Crystal & Symmetry & System & Theory & Remark & Result \\
\hline
C24H16 & P21 & at 8 GPa & non-SCC DFTB+LJ (tight binding) & - & directionally averaged hole effective mass (harmonic mean) 4.160 m₀ \\
InPd2Zr & #123 & - & AM05 & doubtful: it includes the strain energy of another functional's geometry & formation energy -0.6 eV atom⁻¹ \\
IrSr6O & #162 & -0.8% [0001] uniaxial strain & r²SCAN+SOC & - & DOS near E_F (about ±0.2 eV) 0.635 states/eV per atom; strain-induced change in total energy 0.438 meV/atom; uniaxial stress (tension positive) -0.478 GPa \\
AuSi4As2 & #12 & - & PET-OMat-S (machine-learned potential) & - & formation energy 0.2 eV atom⁻¹ \\
HgCdBeS3 & #156 & - & HSE06 hybrid DFT & - & volume per atom 22 Å³ per atom \\
BiCaBaF & #129 & - & HSE06 hybrid DFT & - & calculated band gap 1.5 eV \\
Ba2Si3O8 & P21 & -0.75% biaxial strain in the (001) plane & PBEsol+D3(BJ) & - & average electron effective mass 0.44 m₀ \\
Bi2S3 & #159 & +0.8% isotropic strain within the (0001) plane & r2SCAN meta-GGA & - & strain-induced change in total energy 0.480 meV/atom; mean in-plane stress (negative in compression) 0.437 GPa \\
V5Au7 & C2/m & - & BEEF-vdW & - & net spin moment 0.4 μB per atom \\
kesterite ZnCu2GeTe4 & - & under 6 GPa & r2SCAN meta-GGA & - & volume per atom 25 Å³ per atom \\
SiH3Cl & #36 & - & rVV10 & - & average electron effective mass 0.65 m₀ \\
Al5Ga2Sb7 & #160 & -1% isotropic strain within the (0001) plane & SevenNet-l3i5 (machine-learned potential) & - & volume per atom 30 Å³ per atom \\
Zn2Cu4SiGeS8 & #38 & - & SevenNet-l3i5 (machine-learned potential) & - & formation energy -0.5 eV atom⁻¹ \\
CsErTe2 & R-3m & - & DFT (PBEsol) & - & calculated density 6.073 g cm⁻³; average nearest-neighbor distance ⟨d_NN⟩ 3.241 Å; a 4.472 Å; lattice constant c 26.30 Å; average nearest-neighbor distance at the 3-coordinate Te site 3.071 Å \\
PtRhScMg & #111 & - & MACE-MPA-0 (machine-learned potential) & - & formation energy -1.0 eV atom⁻¹ \\
In & #225 & - & r2SCAN meta-GGA & - & DOS near E_F (about ±0.2 eV) 0.416 states/eV per atom; average Fermi velocity 15.60 10⁵ m/s; E − E(I4/mmm) 1.26 meV/atom \\
Cu2HgSnSe4 & I-4 & - & PET-MAD-S 1.6 (machine-learned potential) & - & formation energy -0.3 eV atom⁻¹ \\
Li3Co2Hf3 & #189 & - & MS-B86bl & - & calculated band gap 0.0 eV \\
Ga2Mn2Y2B & #12 & +1% isotropic strain within the (100) plane & AM05 & - & DOS near E_F (about ±0.2 eV) 0.662 states/eV per atom \\
NbTaO5 & #6 & under 10 GPa & GW (G0W0@PBE) & - & calculated band gap 3.9 eV \\
Mn4GaC2As & P-6m2 & - & DFT (PBEsol) & - & net spin moment 0.8 μB per atom \\
NbLi3O4 & #121 & - & AM05 & - & average electron effective mass 2.81 m₀ \\
Ni6Rh3V2Ta & #12 & (100) plane strained biaxially by +4.5%, remaining dimensions unchanged & HISS & - & DOS near E_F (about ±0.4 eV) 0.439 states/eV per atom \\
Hf3GeO8 & #65 & - & DFT (PBEsol) & - & volume per atom 10 Å³ per atom \\